Q: What does r²SCAN+rVV10 give for LaOI [P4/nmm]?
A: The valence-band separation Ev1 − Ev2 is 0.00 eV.

Q: What does DFT (r2SCAN) give for Y2RuB6 [Pbam]?
A: The Bader volume averaged over Y sites is 12.5 Å³, the Bader volume averaged over Ru sites is 15.0 Å³ and the Bader volume averaged over B sites is 9.4 Å³.

Q: What does DFT (r2SCAN) give for Y2Co2Zn [Immm]?
A: The spectral width of the indefinite-permittivity range is 0.00 eV and the average interband contribution to Im(ε) in the 800–2500 nm range is 29.

Task: estimate the DFT (r2SCAN) result for LaPtH5 [C2/c].
Answer: color coordinate L* 58, colour parameter a* -1, colour coordinate b* 5 and C* value in CIELAB color space 6